## otherwise adsorbate-free GaN(10-10) surface, reaction H* + H* → H2(g) (recombinative desorption) at two top atoms that face each other across a trough (Ga-H and N-H), 1.32 nm² supercell
r²SCAN+rVV10 results
R(H-H) in the transition-state geometry, new bond: 0.87 angstrom
d(Ga–H) at the TS (bond cleaved): 1.91 angstrom
d(N–H) at the TS (bond cleaved): 1.63 angstrom
lower bound on the magnitude of the imaginary frequency at the transition state: 458 cm^-1